{"formula": "amorphous Ga2O3", "case": "Ga atom (bonded to 4 O; 2.46 Å from the defect) at an O vacancy holding two H (charge +2; as one H on metal and a hydroxyl; the missing O was bonded to 3 Ga; nearest metals Ga at 1.9 Å, Ga at 2.3 Å, Ga at 2.5 Å, Ga at 2.7 Å and Ga at 2.9 Å)", "xc": "r2SCAN", "remark": "such values missed their lab check; a learned potential made the glass", "gallium-71 quadrupolar coupling C_Q [MHz]": 25.5, "quadrupolar asymmetry parameter η_Q": 0.84}
{"formula": "wurtzite GaN", "sg": "P63mc", "case": "Ca on Ga's site next to Mg on Ga's site, charge -1, spin 1/2, about Cs symmetry, nucleus: Mg with 4 N at 2.01 to 2.09 Å, part of the defect, 2.09 Å from the atom with the most spin", "xc": "r2SCAN on HSE06 geometries", "remark": "the isotropic part lacks core polarization", "²⁵Mg isotropic hyperfine coupling constant [MHz]": 3.53, "anisotropic ²⁵Mg hyperfine coupling constant b (A∥ = a + 2b) [MHz]": -0.28}
{"formula": "AlH(CH3O)(CH3) + CH3OH → AlH(CH3O)2 + CH4 (gas-phase protonolysis)", "xc": "r2SCAN-D4//ωB97X-D3(BJ)", "reaction enthalpy ΔH_r (298 K) [kJ mol⁻¹]": -139.7}
{"formula": "SiH2I2_ad on the mixed Co–Si termination of CoSi(100) already covered by Si adatoms at an areal density of 13.7 nm⁻²", "case": "slab cell with a surface area of 1.17 nm²", "xc": "optB88-vdW//rev-vdW-DF2", "remark": "the same calculation in rev-vdW-DF2 missed its lab check on clean surfaces", "chemisorption or physisorption energy (negative if bound) [eV]": -0.71}
{"formula": "ZnTe", "case": "P_Te–V_Zn complex, energetically preferred configuration in each charge state", "xc": "HSE06", "remark": "not checked against measurements", "lowest principal value of the elastic dipole tensor for q = -1, E_F = E_VBM (positive = expansive) [eV]": -7.2, "middle eigenvalue of the elastic dipole tensor, charge state -1, E_F at the valence band maximum (positive for lattice expansion) [eV]": -3.4, "highest principal component of the elastic dipole tensor, P_max (charge state -1, Fermi level at the valence band maximum, positive for expansion of the host) [eV]": 0.5}
{"formula": "alpha-quartz SiO2", "case": "F_O–V_O complex, spin state with total moment 0 μB for defect charge +3 and 1 μB for defect charge +2, metastable form of the defect at charge +2", "xc": "HSE06", "remark": "one charge is never the lowest (negative U); the pair isn't bound at some charges; an unsure charge correction; one vibration describes it poorly; such values missed their lab check", "S (q = +3, from the q = +2 geometry)": 62, "1D effective phonon energy ħΩ, charge +3, +3/+2 CCD [meV]": 33, "1D effective phonon energy ħΩ, charge +2, +3/+2 CCD [meV]": 20, "emission FWHM at 0 K for hole capture in charge state +2 [eV]": 0.51}
{"formula": "aqueous Ga-N scission with F⁻ as the etching species (Ga(NH2)2(NH3)-NHGa(NH2)2(NH3) cluster for GaN)", "case": "3 additional explicit waters, etchant concentration 1 mol/L, via initial coordination of the entering group to the metal", "xc": "r2SCAN-D4/SMD//B3LYP-D4", "remark": "this method missed its lab check; the change with temperature is unreliable; the metal has fewer neighbors than in many solids, so may react far more easily than its film; the metal may hold too few waters; ωB97M-V's barriers on metals are below measured ones; forms with a further bridge, which can be much lower, were left out", "common logarithm of the transition-state theory (TST) rate per bond per second in 1 molar etchant at 80 °C": 5.1}
{"formula": "wurtzite AlN with Be on 8.33% of the cation sites and Ti on 8.33% of the cation sites", "case": "stress-free, one quasi-random Al40Be4Ti4N48 cell, uniform polarization reversal through the layered hexagonal structure", "xc": "HSE06 on r2SCAN+rVV10 geometries", "computed energy band gap (at the transition state) [eV]": 2.41}
{"formula": "Br-covered CoSi2(111), Si-Co-Si trilayer terminated (0.9 Br per nm², starting from the bare surface)", "case": "reaction HBr(g) → Br(surface) + 1/2 H2(g), 1.10 nm² slab cell", "xc": "RPBE//r2SCAN+rVV10", "remark": "not checked against measurements", "average ΔE of reaction over the coverage range from zero to the present coverage [eV]": -0.75}
{"formula": "ZrO2", "sg": "Pca21", "case": "interstitial Cl", "xc": "r2SCAN with HSE06 band edges", "remark": "a lower state may be missing; a charge may not be stable; the carriers may be the host's own; a further charge may be stable", "q_min (lowest stable charge state) [e]": -4}
{"formula": "V_O near the a-Al2O3/β-Ga2O3(-201) interface", "case": "1.1 Å from interface 1 on the β-Ga2O3 side, 3-fold Ga-coordinated site", "xc": "HISS", "remark": "one site in one model; a metastable level in HSE06; the same calculation in HSE06 missed its lab check", "thermodynamic transition level ε(+1/0) relative to the β-Ga2O3 VBM [eV]": 2.71}
{"formula": "Si–O bond cleavage in the silicon oxynitride cluster model Si(NH2)3-OSiH3 by H2F3⁻ in aqueous solution", "case": "3 extra explicit H2O, [etchant] = 1 M, associative pathway", "xc": "LC-ωPBE-D3(BJ)/SMD//B3LYP-D4", "remark": "this method missed its lab check", "Gibbs energy change ΔG for forming the prereaction complex from the separated reactants at 25 °C [kJ mol⁻¹]": -0.6, "activation free energy ΔG‡ from the isolated reactants to TS1 at 25 °C (H transfer with formation of the Si-F bond) [kJ mol⁻¹]": 21.7, "ΔG of the first intermediate (adduct) vs. separated reactants at 25 °C [kJ mol⁻¹]": -40.8, "Gibbs free energy of TS2 (2 H transfers) relative to the separated reactants at 25 °C [kJ mol⁻¹]": -19.1, "ΔG(IM2) relative to isolated reactants (adduct, T = 25 °C) [kJ mol⁻¹]": -48.8, "Gibbs free energy change from the separate reactants to transition state 3 (forming the Si–O bond and transferring H) at 25 °C [kJ mol⁻¹]": -4.4}
{"formula": "initially bare Ge(100), with buckled dimers (p(2×2)), then modified (added HBr: 3.1 per nm²)", "case": "recoil ejection of Br from the surface, kick along the outward normal to the Br atom, which has 1 Br-Ge bond to the surface and is outermost, 1.28 nm² cell at 0 K", "xc": "RPBE on r2SCAN geometries", "remark": "the same calculation in r2SCAN missed its lab check on differences between elements' cohesive energies", "ΔE for removal of neutral Br to infinity (all atoms frozen) [eV]": 2.96}
{"formula": "Ag on Mo's site in amorphous Mo2C", "case": "mean over sites", "xc": "r2SCAN", "remark": "a learned potential made the glass", "Q_B(Ag) [e]": -0.31, "V_B(Ag) [Å^3]": 15.8, "local moment on the Ag atom [Bohr magnetons]": 0, "nearest-neighbour distance from Ag [Å]": 2.35}
{"formula": "TaN(100) (cubic, clean, distorted)", "case": "intact adsorbed benzene, coverage = 0.65/nm2", "xc": "r2SCAN on r2SCAN+rVV10 geometries", "remark": "the thin slab distorts; the surface is metastable, as it has a lower form", "work function Φ of the adsorbate/substrate system [eV]": 3.21}
{"formula": "H transfer from adsorbed cyclo[CH2CH2CH2CHCH2CH2CHCH] to the Pt(111) surface to form adsorbed cod", "case": "cod: 1,5-cyclooctadiene", "xc": "r2SCAN+rVV10//rev-vdW-DF2", "remark": "not checked against measurements", "energy of reaction with all species adsorbed separately [eV]": -0.11}
{"formula": "2H-WSe2", "case": "Cl_Se–P_Se complex, 2H polytype, at the measured lattice, charge 0, C3v symmetry, atom: the defect's Cl, with 3 W as neighbours", "xc": "r2SCAN", "largest eigenvalue of the on-site force-constant matrix (all other atoms held fixed) [eV/Å²]": 10.3, "on-site IFC (intermediate axis, other atoms fixed) [eV/Å²]": 9.18, "on-site force constant along the softest direction (all other atoms fixed) [eV/Å²]": 8.99}
{"formula": "non-crystalline In-Ga oxide of metal composition In:Ga = 1:5", "case": "In atom (bonded to 6 O at 2.06 to 2.39 Å), defect-free, melt-quenched sample 4", "xc": "r2SCAN with semicore states", "remark": "such values missed their lab check, which had only other elements; a learned potential made the glass; the sign means little, as η is near 1", "C_Q (e²qQ/h) of ¹¹⁵In [MHz]": -213}
{"formula": "monoclinic HfO2", "case": "Zr_Hf–Cu_i complex, charge 0, spin 1/2, about C1 symmetry, nucleus: O with 3 Hf at 2.12 to 2.22 Å and 1 Zr at 2.32 Å, 2.32 Å from the atom with the most spin", "xc": "PBEsol on HSE06 geometries", "remark": "this charge is never the stable one", "isotropic hyperfine parameter a for ¹⁷O [MHz]": -6.55, "A_dip(¹⁷O) (A∥ = A_iso + 2A_dip) [MHz]": -6.42, "oxygen-17 quadrupole coupling constant (QCC) [MHz]": -0.43, "N↑ − N↓ in the atom's Voronoi cell [electrons]": 0.056}
{"formula": "Si", "sg": "Fd-3m", "case": "Pd interstitial at the 30° Shockley partial dislocation, Burgers vector 1/6⟨112⟩, line along ⟨110⟩, glide plane (111), core structure: glide set, with its core atoms paired along the line, one defect per 15.4 Å of line", "xc": "r2SCAN", "remark": "this method missed its lab check", "segregation energy to the dislocation for charge state 0, sign chosen so that positive means attraction [eV]": 0.78}
{"formula": "Dy2O3", "sg": "Ia-3", "case": "Sc on Dy's site, on the 8a site with 6 O neighbours at a mean 2.28 Å", "xc": "r2SCAN", "remark": "this charge state isn't settled", "d_NN(Sc–O) at q = +1 [Å]": 2.08, "magnitude of the Sc displacement from its lattice site for defect charge +1 [Å]": 0.13}
{"formula": "orthorhombic Sb2Se3", "sg": "Pnma", "case": "interstitial Mg", "xc": "HSE06", "remark": "a lower state may be missing; the guest may have taken a host atom's site; this method missed its lab check", "(+2/0) transition level above the valence band [eV]": 1.05, "(+2/0) transition level below the conduction band [eV]": 0.39}
{"formula": "SiH3SiH2SiH2/Si-terminated TaSi2(10-12) with an Br precoverage of 7.9 nm⁻²", "case": "slab cell with a surface area of 1.53 nm²", "xc": "rev-vdW-DF2", "remark": "this method missed its lab check on clean surfaces; the surface itself rearranges; the layer rearranges into a higher form than its reference, and a lower one may exist; the layer has a lower arrangement that the search missed; may include a further rebuilding of the surface", "formation energy with SiH4(g) and H2(g) as reference states [eV]": -0.02}
{"formula": "MgZn3Se4", "sg": "P-43m", "case": "As_i defect, alloy with ordered site occupancies", "xc": "DD-RSH-CAM", "d_NN(As–Zn) at q = +1 [Å]": 2.37, "d_NN(As–Zn) at q = -1 [Å]": 2.38}